First-principles data

| crystal | case | theory | remark | energy released on binding a free N atom, with the defect in charge state 0 both before and after [eV] |
|---|---|---|---|---|
| oxygen vacancy with incorporated nitrogen near the interface between amorphous SiO₂ and the amorphous InGaZnO₄ beneath it | 3.3 Å deep in a-InGaZnO₄, measured from interface 1 | hybrid DFT (HSE06) | one site in one model; includes a wider rearrangement of the stack; not checked against measurements | 3.47 |